| crystal | symmetry | system | theory | remark | substitution energy E_sub [eV] |
|---|---|---|---|---|---|
| beta-TeI | - | Bi_Te defect (5-fold site), 1 in 12 | HSE06+D3(BJ) | doubtful: it includes the strain energy of another functional's geometry | -0.08 |
| CuIrCa₂N | #123 | Sn_Ir defect, 1 in 6 | r2SCAN | - | 2.02 |